monoclinic La₂RuGa (P2₁/m) by r²SCAN -> interband ε2 (0.5 eV) 82, interband ε2 (0.75 eV) 62, interband ε2 (1 eV) 43, interband ε2 (1.25 eV) 33, interband ε2 (1.5 eV) 26, interband ε2 (2 eV) 20
Ta3Mo (Pmma) by r²SCAN -> interband ε2 (3 eV) 18, interband ε2 (5 eV) 17
tetragonal CuAu₆Zn₂ (P4₂/mnm) by r²SCAN -> interband ε2 (3 eV) 7.4, interband ε2 (5 eV) 4.7
tetragonal Y₂Cu₂Bi (P4/mbm) by r²SCAN -> interband ε2 (3 eV) 16, interband ε2 (5 eV) 6.2
monoclinic Ca₂IrSb₂ (C2/m) by r2SCAN+rVV10 -> interband ε2 (3 eV) 9.3, interband ε2 (5 eV) 8.1
rhombohedral La₈P₃NTe₄ (R3̄m) by r2SCAN+rVV10 -> interband ε2 (0.5 eV) 13, interband ε2 (0.75 eV) 11, interband ε2 (1 eV) 9.1, interband ε2 (1.25 eV) 6.9, interband ε2 (1.5 eV) 3.8, interband ε2 (2 eV) 2.5
tetragonal Sr₂MgZn₃Ge₄ (P4̄m2) by r²SCAN -> interband ε2 (3 eV) 22, interband ε2 (5 eV) 7.0
La2NiRuB2N2 (P-4m2) by r²SCAN -> interband ε2 (3 eV) 9.8, interband ε2 (5 eV) 5.6
orthorhombic Ba₃Zn₂Sn₇ (Cmmm) by r²SCAN -> interband ε2 (3 eV) 14, interband ε2 (5 eV) 4.5
tetragonal Ti₂Ru (I4/mmm) by r²SCAN -> interband ε2 (3 eV) 23, interband ε2 (5 eV) 11
Rh2TaAl (I4/mmm) by r²SCAN -> interband ε2 (3 eV) 24, interband ε2 (5 eV) 14
LaPdGa2 (Cmmm) by r²SCAN -> interband ε2 (3 eV) 8.3, interband ε2 (5 eV) 8.2